{"formula": "reactant complex of the gas-phase reaction Hf(CH3O)3Cp + HOSiH2OSiH2OH → Hf(OSiH2OSiH2OH)(CH3O)2Cp + CH3OH", "case": "singlet; second reactant: a molecular model of a pair of neighbouring silanols; surface modeled: silica", "xc": "PW6B95-D3(BJ)//ωB97X-D3(BJ)", "remark": "not checked against measurements", "H − H(separated reactants) at 298 K [kJ/mol]": -72.9}
{"formula": "complex formed between AlH(CH3)2 and OH prior to the gas-phase abstraction yielding Al(CH3)2 and H2O", "case": "multiplicity: doublet", "xc": "PBE0-D3(BJ)//ωB97X-D3(BJ)", "remark": "not checked against measurements", "H − H(separated reactants) at 298 K [kJ/mol]": -218.6}
{"formula": "product complex of the gas-phase reaction Hf(CH3O)(MeCp)2(CH3) + Si(NH2)4 → Hf(CH3O)(MeCp)2(NH2) + Si(CH3)(NH2)3", "case": "singlet; second reactant: a molecular model of an amino group; surface modeled: silicon nitride", "xc": "PBE0-D3(BJ)//ωB97X-D3(BJ)", "remark": "not checked against measurements", "H − H(separated reactants) at 298 K [kJ/mol]": -48.2}
{"formula": "the reactant complex of the gas-phase protolysis TiI4 + N2H4 → Ti(NH2NH)I3 + HI", "case": "singlet", "xc": "r²SCAN-D4//ωB97X-D3(BJ)", "remark": "not checked against measurements", "H − H(separated reactants) at 298 K [kJ/mol]": -74.0}
{"formula": "RuCl2(CO)2···Si2H6 precursor complex on the gas-phase oxidative-addition pathway to Ru(SiH3)2Cl2(CO)2", "case": "singlet state", "xc": "r²SCAN-D4//ωB97X-D3(BJ)", "remark": "not checked against measurements", "H − H(separated reactants) at 298 K [kJ/mol]": -61.3}
{"formula": "ligand-exchange intermediate for NbI5(g) + AlH(CH3)2(g) → NbHI4(g) + Al(CH3)2I(g)", "case": "singlet state, old and new bonds both present", "xc": "ωB97M-V//ωB97X-D3(BJ)", "remark": "not checked against measurements", "H − H(separated reactants) at 298 K [kJ/mol]": -140.1}
{"formula": "product complex of the gas-phase ligand exchange Ti(N(CH3)2)3Cp + AlH3 → TiH(N(CH3)2)2Cp + AlH2(N(CH3)2)", "case": "singlet state", "xc": "PW6B95-D3(BJ)//ωB97X-D3(BJ)", "remark": "not checked against measurements", "H − H(separated reactants) at 298 K [kJ/mol]": -164.1}
{"formula": "reactant complex of the gas-phase reaction Hf(CH3O)(MeCp)2(CH3) + C6H5OH → Hf(OC6H5)(MeCp)2(CH3) + CH3OH", "case": "singlet; second reactant: a molecular model of a phenolic hydroxyl; surface modeled: an oxidised carbon mask, or a resist", "xc": "PW6B95-D3(BJ)//ωB97X-D3(BJ)", "remark": "not checked against measurements", "H − H(separated reactants) at 298 K [kJ/mol]": -40.6}
{"formula": "product adduct in the gas-phase ligand-exchange reaction of CuCl with AlI3 to give CuI and AlClI2", "case": "singlet state", "xc": "PW6B95-D3(BJ)//ωB97X-D3(BJ)", "remark": "not checked against measurements", "H − H(separated reactants) at 298 K [kJ/mol]": -230.4}
{"formula": "reactant complex of the gas-phase reaction Hf(CH3)2Cp2 + Si(OH)2(OSiH3)2 → Hf(OSi(OH)(OSiH3)2)(CH3)Cp2 + CH4", "case": "singlet; second reactant: a molecular model of a geminal silanol; surface modeled: silica", "xc": "PW6B95-D3(BJ)//ωB97X-D3(BJ)", "remark": "not checked against measurements", "H − H(separated reactants) at 298 K [kJ/mol]": -32.9}
{"formula": "the reactant complex of the gas-phase ligand exchange WCl5 + SiH2I2 → WCl4I + SiH2ClI", "case": "doublet", "xc": "PW6B95-D3(BJ)//ωB97X-D3(BJ)", "remark": "not checked against measurements; strong spin-orbit coupling is left out", "H − H(separated reactants) at 298 K [kJ/mol]": -24.6}
{"formula": "reactant complex (RC) for the ligand-exchange reaction NbCl5 + Al(C2H5)3 → Nb(C2H5)Cl4 + Al(C2H5)2Cl in the gas phase", "case": "singlet state", "xc": "ωB97M-V//ωB97X-D3(BJ)", "remark": "not checked against measurements", "H − H(separated reactants) at 298 K [kJ/mol]": -37.4}
{"formula": "reactant complex (RC) for the addition reaction MoOCl4 + NH3 → Mo(NH2)(OH)Cl4 in the gas phase", "case": "singlet state", "xc": "PBE0-D3(BJ)//ωB97X-D3(BJ)", "remark": "not checked against measurements", "H − H(separated reactants) at 298 K [kJ/mol]": -58.6}
{"formula": "product complex of the gas-phase silylation Pt(acac)2 + SiH4 → Pt(SiH3)(acac) + Hacac", "case": "singlet; Hacac: acetylacetone (enol), acac: acetylacetonate", "xc": "PBE0-D3(BJ)//ωB97X-D3(BJ)", "remark": "not checked against measurements", "H − H(separated reactants) at 298 K [kJ/mol]": -21.3}
{"formula": "prereaction complex for gas-phase formation of MoO2(CH3O)Br and HBr from MoO2Br2 and CH3OH by protonolysis", "case": "singlet state", "xc": "ωB97M-V//ωB97X-D3(BJ)", "remark": "not checked against measurements", "H − H(separated reactants) at 298 K [kJ/mol]": -46.7}
{"formula": "product adduct in the gas-phase ligand-exchange reaction of TaF5 with Al(CH3)3 to give Ta(CH3)F4 and Al(CH3)2F", "case": "singlet state", "xc": "PW6B95-D3(BJ)//ωB97X-D3(BJ)", "remark": "not checked against measurements", "H − H(separated reactants) at 298 K [kJ/mol]": -143.7}